When CdHgSeTe (P3m1) is calculated with Stillinger-Weber (force field), the bulk modulus B is 47 GPa.